Calculated properties

1. half-Heusler IrTiAs (No. 216), calculated at 600 K: r2SCAN meta-GGA cutoff frequency for 50% of the phonon heat transport in 100 nm grains 88 1/cm, cutoff frequency for 90% of the phonon heat transport in 100 nm grains 152 1/cm